First-principles data

Crystal; Space group; System; Functional; Electronic density of states near the Fermi level (within about 0.4 eV) [states/eV per atom]
Ba3ScNb2O9; P-3m1, trigonal; Ca replacing Ba (site 2 of 2), 1 out of 6; HSEsol; 0.191
AgCu3Zn4; P4/mmm, tetragonal; neutral Ag-on-Cu antisite (site 2 of 3), supercell size: 32 atoms; DFT (r2SCAN); 0.237